Simulation summary

ωB97X-D3(BJ) gives gaseous ReF2⁻ (quintet, anion of: rhenium difluoride) a distance from the rhenium centre to a ligand fluorine atom of 1.970 Å and a ∠F–Re–F of 180 degrees.
PBE0-D3(BJ) predicts that gaseous ReF2 has an interatomic distance between the central rhenium atom and the fluorine atom of the ligand of 1.913 Å, an IAO atomic charge at the Re center of 1.20 e and a QTAIM charge on the central Re of 1.41 e.